Within r2SCAN+rVV10, FeC4O4 (space group Ibam) (at the lattice parameters of RuC4O4) is found to have a calculated smallest direct gap of 1.955 eV. Within r2SCANh, Zr2SnSSe5 (space group Cm) (+1.6% biaxial strain in the (001) plane) is found to have a calculated smallest direct gap of 0.979 eV. Within DFT-r2SCAN, Sn4SO7 (space group R3) (+4.5% shear strain between [0001] and [1-100]) is found to have a calculated smallest direct gap of 0.883 eV. Within DFT-HSE06, LiCo2IO6 (space group R3) is found to have a calculated smallest direct gap of 2.392 eV.